With r2SCAN, we obtain for CrMn2NiN (P-4m2) a magnetic moment of 0.00 μB/atom. With r2SCAN, we obtain for Cs2KNpO4 (P2/m) a magnetic moment of 0.25 μB/atom. Calculations on AgCuVO4 (Pnma) with r2SCAN yield a magnetic moment of 0.00 μB/atom. With r2SCAN, we obtain for Y6CoIn2 (Fm-3m) a magnetic moment of 0.25 μB/atom. With r2SCAN+U, we obtain for LuNiO3 (Imma) a magnetic moment of 0.20 μB/atom. With r2SCAN, we obtain for Sc2TiSi2 (P4/mbm) a magnetic moment of 0.00 μB/atom. With r2SCAN, we obtain for TiMnSi2 (Pbam) a magnetic moment of 0.00 μB/atom. Calculations on α-MnTe (P63/mmc) with r2SCAN+rVV10 yield a magnetic moment of 0.00 μB/atom. Calculations on Ti3V3Sb2 (R32) with r2SCAN yield a magnetic moment of 0.00 μB/atom. Calculations on Li4LaCu3F12 (Im-3) with r2SCAN yield a magnetic moment of 0.10 μB/atom. With r2SCAN+rVV10, we obtain for AgCuI2Br6 (P-1) a magnetic moment of 0.00 μB/atom. Calculations on K2MnBr4Cl2 (C2/m) with r2SCAN+U+rVV10 yield a magnetic moment of 0.00 μB/atom. With r2SCAN+U+rVV10, we obtain for RbLiCrCl6 (C2) a magnetic moment of 0.22 μB/atom. With r2SCAN, we obtain for Rb3PaU2O9 (P-3m1) a magnetic moment of 0.00 μB/atom. Calculations on ordered Ga0.5Al0.5CrO3 (R3) with r2SCAN+U yield a magnetic moment of 0.60 μB/atom. With r2SCAN+U, we obtain for Mg14FeCrO16 (Pmmm) a magnetic moment of 0.00 μB/atom.